Simulation summary

crystal & symmetry & system & theory & result \\
\hline
AlCoNbRh & P4mm & - & PBEsol & basal-plane ρλ 8.550 10⁻¹⁶ Ω m²; ρλ product along [001] 9.135 10⁻¹⁶ Ω m²; ν (Hill average) 0.296; polycrystalline P-wave velocity 6.392 km s⁻¹; transverse wave speed c$_{T}$ in a polycrystalline solid 3.442 km s⁻¹; Θ$_{D}$ (elastic) 482.1 K \\
rock-salt ZrN & Fm-3m & -1% biaxial strain in the (001) plane & r2SCAN & basal-plane ρλ 6.530 10⁻¹⁶ Ω m²; ρλ product along [001] 6.704 10⁻¹⁶ Ω m²; strain energy 4.788 meV/atom; average in-plane normal stress (+ tensile, − compressive) -6.601 GPa \\